First-principles data

ScInN2 [R-3m, rhombohedral] was studied in DFT-r2SCAN, where its computed smallest direct gap equals 2.983 eV.

Within DFT-r2SCAN, Mn2Co4SiGe [P4/mmm, tetragonal] is found to have a bulk modulus of 225 GPa.

CdHfSi2O7 [C2, monoclinic] was studied in MACE-MPA-0 (machine-learned potential), where its formation energy equals -2.9 eV/atom.

Within DFT-r2SCAN, MoRu6 [C2/m] (-0.8% biaxial strain in the (001) plane) is found to have a volume of 14 Å³/atom.